| compound | symmetry | functional | remark | top zone-centre optical mode [1/cm] |
|---|---|---|---|---|
| KNa2Sc3Se6 | Cm | DFT-PBEsol | without LO-TO splitting | 287 |